DFT results

Gd12Al12O35 (Pm) by DFT (r2SCAN) (remark: the magnetic order is undecided) => magnetization M 0.00 μB/atom
columbite nickel(II) niobate by DFT (r2SCAN) => density 5.65 g/cm3, decomposition energy (negative if stable) -39 meV atom⁻¹, cohesive energy (E_coh) 6.39 eV/atom